First-principles data

Crystal	Space group	Case	Functional	Remark	Result	experiment
orthorhombic Br2 I1 Zr1	Cmcm, orthorhombic	-	optPBE-vdW	doubtful: the cells may differ in a second way, such as a distortion that only some of them made, so their differences needn't come from the stated change	average DOS within approximately ±0.4 eV of the Fermi level 0.681 states/eV per atom	-
orthorhombic Cr2 Ga1 S8 Ti2	Imm2, orthorhombic	neutral Ga antisite on the Cr site, 26-atom cell	r²SCAN+rVV10	-	average DOS within approximately ±0.4 eV of the Fermi level 0.115 states/eV per atom; DOS spin polarization near E<sub>F</sub> 59.12 %; net spin magnetization integrated over the cell 10.9 μ_B; highest spin moment of any atom 2.799 μ_B	-
cubic La1 Po1	Fm-3m, cubic	-	LAK	-	average DOS within approximately ±0.4 eV of the Fermi level 0.684 states/eV per atom	-
hexagonal Ag2 Ba1 Sn3	P6/mmm, hexagonal	neutral vacant Ag site, 36-atom cell	DFT (PBEsol)	-	average DOS within approximately ±0.4 eV of the Fermi level 0.395 states/eV per atom	-
MgSc3Au2	P4/mmm	neutral Au-on-Sc antisite (14-fold site), 54-atom cell	HSE12s	-	average DOS within approximately ±0.4 eV of the Fermi level 0.551 states/eV per atom	-
triclinic Cu2 P3 Zr2	P-1, triclinic	neutral vacant Cu site (6-fold site), 28-atom cell	DFT (LDA)	-	average DOS within approximately ±0.4 eV of the Fermi level 0.363 states/eV per atom	-
tetragonal Co2 Ge2 U1	I4/mmm, tetragonal	-	DFT (LDA)	-	average DOS within approximately ±0.4 eV of the Fermi level 1.826 states/eV per atom; DOS spin polarization near E<sub>F</sub> 52.64 %; highest spin moment of any atom 1.441 μ_B	-
VPt3	Pm-3m	-	AM05	-	average DOS within approximately ±0.4 eV of the Fermi level 1.034 states/eV per atom; DOS spin polarization near E<sub>F</sub> 65.52 %; highest spin moment of any atom 1.366 μ_B	VPt3 (phase not stated): ordered moment = 1 μB (for V, 1.7 K, atomically ordered)
hexagonal ordered Zr<sub>6</sub>IrTe<sub>0.5</sub>Se<sub>1.5</sub>	P-6, hexagonal	-	DFT (PBEsol)	-	average DOS within approximately ±0.4 eV of the Fermi level 0.686 states/eV per atom; energy relative to the composition-weighted average of Zr<sub>6</sub>IrTe<sub>2</sub> and Zr<sub>6</sub>IrSe<sub>2</sub> in their P-62m forms 4.353 meV atom⁻¹	-
monoclinic B1 Co2 Ni1	C2, monoclinic	-	hybrid DFT (HSE06)	-	average DOS within approximately ±0.4 eV of the Fermi level 0.249 states/eV per atom; DOS spin polarization near E<sub>F</sub> -17.37 %; highest spin moment of any atom 2.058 μ_B	-
orthorhombic Ga1 Mn2 Zn5	Pbam, orthorhombic	neutral vacant Mn site, 32-atom cell	DFT (LDA)	-	average DOS within approximately ±0.4 eV of the Fermi level 0.507 states/eV per atom; DOS spin polarization near E<sub>F</sub> -17.72 %; net spin magnetization integrated over the cell 17.3 μ_B; highest spin moment of any atom 2.905 μ_B	-
ScRuPtSn	I-4m2	neutral Sc-on-Sn antisite, 32-atom cell	DFT (r2SCAN)	-	average DOS within approximately ±0.4 eV of the Fermi level 0.287 states/eV per atom	-
monoclinic In22 Pd3 Sn2 Y6	P2, monoclinic	middle pair	r²SCAN+SOC	-	average DOS within approximately ±0.4 eV of the Fermi level 0.371 states/eV per atom	-
tetragonal Mg1 Nb1 Pd6	P4/mmm, tetragonal	-	SG4	-	average DOS within approximately ±0.4 eV of the Fermi level 0.560 states/eV per atom	-
tetragonal Hf1 Pd2 Pt1	P4/mmm, tetragonal	neutral vacant Hf site, 32-atom cell	DFT (r2SCAN)	-	average DOS within approximately ±0.4 eV of the Fermi level 0.467 states/eV per atom	-
hexagonal Ir1 Sr1 Zn2	P6<sub>3</sub>/mmc, hexagonal	substitutional Al on the Zn site, 1 in 16	hybrid DFT (HSE06)	doubtful: the cells may differ in a second way, such as a distortion that only some of them made, so their differences needn't come from the stated change	average DOS within approximately ±0.4 eV of the Fermi level 0.426 states/eV per atom	-